Within DFT-PBEsol, triclinic UBa2Na2O2S4 (#2) is found to have a calculated E_gap of 1.30 eV.